First-principles data

- NiHfSe4 (nickel hafnium selenide) [P63/mmc]: r²SCAN+rVV10 calculated energy band gap 0.00 eV
- Mn3SiSe5 [I-4m2]: r²SCAN+rVV10 calculated energy band gap 0.00 eV